DFT-LDA run on alpha-quartz silicon(IV) oxide [P3_221], silicon-site bismuth, 1/9 substitution finished: total spin moment per cell = 1 μ_B, maximum local spin moment = 0.198 μ_B
GAM run on benitoite-type BaSi4O9, silicon-site antimony (6-fold site), 1/8 substitution finished: total spin moment per cell = 1 μ_B, maximum local spin moment = 0.310 μ_B
DFT (PBEsol) run on tetragonal MoRb2OBr5 [I4mm], molybdenum-site vanadium, 1/4 substitution finished: total spin moment per cell = 3 μ_B, maximum local spin moment = 0.408 μ_B
r2SCAN meta-GGA run on rock-salt SrO [Fm-3m], Rh substituting for Sr, 1 in 27 (remark: doubtful: a missing or small moment may come from starting with too little spin, or none) finished: total spin moment per cell = 1 μ_B, maximum local spin moment = 0.941 μ_B
r2SCAN meta-GGA run on Ca3MoO6 [R-3], V substituting for Mo (site 2 of 2), 1 in 4 finished: total spin moment per cell = 1 μ_B, maximum local spin moment = 0.160 μ_B
r2SCAN meta-GGA run on rhombohedral FeLiO3 [R-3], neutral lithium-on-iron antisite, calculated in a cell of 40 atoms finished: total spin moment per cell = 3 μ_B, maximum local spin moment = 2.453 μ_B
v2-sregTM run on monoclinic lithium azide [C2/m], lithium-site magnesium, 1/12 substitution (remark: doubtful) finished: total spin moment per cell = 0.479 μ_B, maximum local spin moment = 0.027 μ_B
r2SCAN meta-GGA run on orthorhombic CdAg2SiS4 [Pmn2_1], cadmium-site copper, 1/4 substitution (remark: doubtful: the moment doesn't fit the electron count, so bands are partly filled on this k-mesh) finished: total spin moment per cell = 0.697 μ_B, maximum local spin moment = 0.158 μ_B
MS0 run on monoclinic TaVO4 [C2/m], neutral tantalum vacancy, calculated in a cell of 36 atoms finished: total spin moment per cell = 7 μ_B, maximum local spin moment = 1.685 μ_B
r2SCAN meta-GGA run on Fe2Pd9Ni [P4/mmm], neutral Ni vacancy, 48-atom cell (remark: doubtful) finished: total spin moment per cell = 42.19 μ_B
DFT (PBEsol) run on trigonal Al3GaIn2Sb6 [P3m1], neutral indium vacancy (site 1 of 2), calculated in a cell of 36 atoms (remark: doubtful: the moment doesn't fit the electron count, so bands are partly filled on this k-mesh) finished: total spin moment per cell = 0.664 μ_B, maximum local spin moment = 0.061 μ_B
r2SCAN+rVV10 run on monoclinic H2FePO5 [C2/c], iron-site manganese, 1/4 substitution (remark: not the ground state; doubtful: the cell isn't fully relaxed) finished: total spin moment per cell = 19 μ_B, maximum local spin moment = 4.076 μ_B
PBEsol+SOC run on orthorhombic InSc2N3 [Pmmm], neutral scandium vacancy (site 2 of 3), calculated in a cell of 48 atoms (remark: doubtful: the moment doesn't fit the electron count, so bands are partly filled on this k-mesh) finished: total spin moment per cell = 1.855 μ_B, maximum local spin moment = 0.233 μ_B, maximum magnitude of the site-projected orbital moment = 0.001 μ_B
optB88-vdW run on O1-NiO2 [P-3m1], Br substituting for O, 8.33% Br finished: total spin moment per cell = 1 μ_B, maximum local spin moment = 0.204 μ_B
r2SCAN+D3(BJ) run on trigonal Ag2SrSeTe [P3m1], neutral selenium-on-silver antisite (next to 3 Ag, 3 Se and 1 Te), calculated in a cell of 30 atoms (remark: doubtful) finished: total spin moment per cell = 0.154 μ_B, maximum local spin moment = 0.028 μ_B
DFT (PBEsol) run on monoclinic InSrClBr2 [P2_1/m], neutral chlorine vacancy, calculated in a cell of 30 atoms finished: total spin moment per cell = 1 μ_B